Simulation summary

crystal; space group; system; theory; remark; ε_s
CaBiS2Br; C2/m; +3% biaxial strain in the (010) plane, other dimensions held; GGA-PBEsol; -; 21
monoclinic LaYTa2O8; P2; (001) in-plane biaxial strain of +2.4%; GGA-PBEsol; -; 23
NaCuC2; P4/mmm; -; SG4; doubtful; 7
tetragonal K2HgSnSe4; I-42m; under an applied pressure of 4 GPa; GGA-PBEsol; -; 12